Simulation summary

r2SCAN gives MgZn4Se2Te3 [R3m] (ε_[1-100] = +1%, uniaxial) an E(ε) − E(0) of 0.537 meV per atom and a uniaxial tensile stress (negative in compression) of 0.635 GPa.
PBEsol gives In3Ga2P4Sb [R3m] (+1.6% biaxial strain in the (0001) plane, other dimensions held) an E(ε) − E(0) of 5.737 meV per atom and a mean in-plane stress σ_∥ (positive = tensile) of 2.224 GPa.
rSCAN predicts that Ca2SSe [R-3m] (+1.5% biaxial strain in the (0001) plane, other dimensions held) has an E(ε) − E(0) of 4.175 meV per atom and a mean in-plane stress σ_∥ (positive = tensile) of 1.853 GPa.
r2SCAN+rVV10 gives AlSiTe3 [C2/m] (biaxial ε_∥ = +0.5%, (001) plane) an E(ε) − E(0) of 0.590 meV per atom and a mean in-plane stress σ_∥ (positive = tensile) of 0.631 GPa.
r2SCAN predicts that Cu3Sc3SiSe8 [P-4] (biaxial ε_∥ = -2.4%, (001) plane) has an E(ε) − E(0) of 2.794 meV per atom and a mean in-plane stress σ_∥ (positive = tensile) of -0.776 GPa.
r2SCAN gives Ga2S2Se [Cc] (-3% biaxial strain in the (001) plane) an E(ε) − E(0) of 10.39 meV per atom and a mean in-plane stress σ_∥ (positive = tensile) of -2.636 GPa.
r2SCAN gives Cs2MgH4 [I4/mmm] (-0.8% uniaxial strain along [100]) an E(ε) − E(0) of 0.126 meV per atom and a uniaxial tensile stress (negative in compression) of -0.258 GPa.
SCAN+rVV10 predicts that Mg3ZnO4 [Cmmm] (+2% biaxial strain in the (001) plane) has an E(ε) − E(0) of 8.775 meV per atom and a mean in-plane stress σ_∥ (positive = tensile) of 7.558 GPa.